With PBE, we obtain for a 2D slab of Bi2SeTe2 (+2% uniaxial strain in its plane, at right angles to a shortest lattice vector, other dimensions held) (remark: doubtful) an IP of 5.96 eV.
Calculations on a 2D slab of BiIInP with PBEsol (remark: doubtful) yield an IP of 4.44 eV.
Calculations on a 2D slab of GaInSSe (-1% biaxial strain in its plane) with r2SCAN yield an IP of 6.26 eV.
Calculations on a sheet of CuI with r2SCAN yield an IP of 4.96 eV.
Calculations on a 2D slab of MoS3TeW with r2SCAN+SOC (remark: doubtful) yield an IP of 6.01 eV.
Calculations on a 2D slab of ordered W0.5Mo0.5S2 (+0.75% uniaxial strain along a shortest lattice vector) with PBEsol yield an IP of 5.87 eV.
With HSE06@PBE, we obtain for a 2D slab of SSeSn an IP of 6.68 eV.
Calculations on a 2D slab of Bi2GeS2Te2 with r2SCAN (remark: doubtful) yield an IP of 5.79 eV.
Calculations on a 2D slab of IIn with HSE06@PBE yield an IP of 5.28 eV.
With LDA, we obtain for a 2D slab of Br6PbZr (+1.5% biaxial strain in its plane) an IP of 7.03 eV.
Calculations on a 2D slab of Br6SnZn with PBEsol yield an IP of 7.07 eV.
With revPBE, we obtain for a 2D slab of CdGeO4Sn2 (remark: doubtful) an IP of 4.35 eV.
With PBE, we obtain for a 2D slab of BrNSn2 (-0.8% uniaxial strain in its plane, at right angles to a shortest lattice vector) an IP of 5.41 eV.
With r2SCAN, we obtain for a sheet of WSe2 (remark: doubtful: the k-points may have missed a band edge, or a crossing of bands) an IP of 5.10 eV.
With PBEsol, we obtain for a sheet of InTe (on the lattice of InSe) an IP of 4.87 eV.
With PBEsol, we obtain for a 2D slab of As3Ge2P3Si4 (remark: doubtful) an IP of 5.54 eV.
With HSE03, we obtain for a 2D slab of GaSe an IP of 6.24 eV.
Calculations on a 2D slab of Br2Hg with LDA yield an IP of 6.99 eV.
Calculations on a 2D slab of ordered SnS1.25Se0.75 (+4.8% biaxial strain in its plane) with PW91 (remark: doubtful) yield an IP of 6.56 eV.
Calculations on a sheet of Sb2O2ClBr with HSE06@PBE yield an IP of 7.23 eV.
Calculations on a sheet of AlTe with LDA yield an IP of 5.01 eV.
Calculations on a sheet of As2Se3 with r2SCAN (remark: doubtful: it relaxed to a cell whose proportions differ from the given one's by over 8%) yield an IP of 5.75 eV.
Calculations on a 2D slab of AgBiP2S6 (on the lattice of AgP2BiSe6) with r2SCAN (remark: doubtful: a control may not isolate what it is meant to, or may not be quite as described) yield an IP of 6.81 eV.
Calculations on a 2D slab of SSeW (+1% biaxial strain in its plane) with r2SCAN (remark: doubtful) yield an IP of 5.91 eV.
Calculations on a 2D slab of As2S3 (on the lattice of As2Se3) with HSE06@PBE yield an IP of 6.09 eV.
With HSE06@PBE, we obtain for a sheet of SnSe (+2% biaxial strain in its plane) an IP of 4.90 eV.
With PBEsol, we obtain for a sheet of BiSbSTe2 an IP of 5.18 eV.
With PBE, we obtain for a 2D slab of BSb (-1% biaxial strain in its plane) an IP of 4.56 eV.
With WC, we obtain for a 2D slab of B2NP an IP of 4.88 eV.
With RPBE, we obtain for a sheet of CaCdCl4 (+3% uniaxial strain in its plane, at right angles to a shortest lattice vector, other dimensions held) an IP of 7.97 eV.
With PBEsol, we obtain for a sheet of SnHgSeTe (remark: doubtful) an IP of 4.66 eV.
Calculations on a 2D slab of MoSSe (-2% biaxial strain in its plane) with PBEsol yield an IP of 5.52 eV.